Computed values

Crystal	Space group	System	Theory	Remark	Heat of formation [eV/atom]
Cd4N2Se	Cmcm, #63	-	DFT-PBEsol	-	0.27
Pb2TiSiO6	P4/mmm, #123	-	hybrid DFT (HSE06)	doubtful: it includes the strain energy of another functional's geometry	-2.12
Ti3TaCo4Ge4	Pmm2, #25	-	DFT (LDA)	doubtful: it includes the strain energy of another functional's geometry	-0.42
ScGaH4F2	I4/mmm, #139	-	SevenNet-0 (machine-learned potential)	-	-1.06
HSbTe2	C2/m, #12	-	rev-vdW-DF2	-	0.07
TaTiNbW4Cr	R-3m, #166	100% unlike-species pairs, R-3m ordering	OFR2	doubtful: it includes the strain energy of another functional's geometry	0.02
YSc2S3	P-3m1, #164	-	RPA@r2SCAN	-	-2.17
PbSnZnTe3	Imm2	-	hybrid DFT (HSE06)	doubtful: it includes the strain energy of another functional's geometry	-0.30
C5H8Te3	C2/c, #15	-	r2SCAN+D3(BJ)	-	0.10
CdSiAsP	I2_12_12_1, #24	-	DFT-PBEsol	-	-0.14
GeTe2	P4_12_12, #92	-	DFT (r2SCAN)	-	0.02
MgNi4Sb2	R-3m, #166	-	MACE-MPA-0 (machine-learned potential)	doubtful: it relaxed to a cell whose proportions differ from the given one's by over 8%	-0.12
KPH	P1, #1	-	DFT (r2SCAN)	-	-0.40
LuIn2Ga2N5	Immm	-	WC	doubtful: it includes the strain energy of another functional's geometry	-0.49
Pb2SnTi3O9	Cmmm, #65	-	WC	doubtful: it includes the strain energy of another functional's geometry	-2.32
LiNbS3	Amm2, #38	-	PET-OMAD-S (machine-learned potential)	-	-0.82
CoRh2Se2O2	Imma	-	r2SCAN+rVV10	doubtful: it includes the strain energy of another functional's geometry	-0.52
Mg3CdPbSeTe4	Cm	-	DFT (LDA)	doubtful: it includes the strain energy of another functional's geometry	-0.62
HfZrO2Se2	Pmm2, #25	-	DFT-PBEsol	-	-2.22
Zr3PdNi3As4	Pm, #6	-	DFT-PBEsol	-	-0.86
Cs2La2Bi2S	I4/mmm, #139	-	PET-MAD-S 1.6 (machine-learned potential)	-	-1.30
Ag2ZnSiS2Te2	C2, #5	-	PBEsol+D3(BJ)	doubtful: it includes the strain energy of another functional's geometry	-0.20
Cd2Hg5S7	R3m, #160	-	PET-OMat-S (machine-learned potential)	-	-0.27
Pb4Si3	R3m, #160	-	SCAN	doubtful: it includes the strain energy of another functional's geometry	0.42
SrZn3Ga	I4mm, #107	-	PET-OMAD-S (machine-learned potential)	-	-0.30
Mg2ZnSb2	Ibam, #72	-	vdW-DF2	doubtful: it includes the strain energy of another functional's geometry	-0.16
NbNi7	P-6m2, #187	-	RPA@r2SCAN	doubtful: it includes the strain energy of another functional's geometry	-0.07
Sc2In2Sb3F3	C2, #5	-	DFT (r2SCAN)	-	-1.72
Fe3Pt2Ni3	P-4m2, #115	-	DFT-PBEsol	-	-0.13
C3H20N4Se10	Fmm2	-	SevenNet-l3i5+D3(BJ) (machine-learned potential)	doubtful: it relaxed to a cell whose proportions differ from the given one's by over 8%	-0.08
LaGaO	P4/nmm	-	DFT (LDA)	doubtful: it includes the strain energy of another functional's geometry	-2.16
Mo2Co	I4/mcm, #140	-	SevenNet-0 (machine-learned potential)	-	-0.03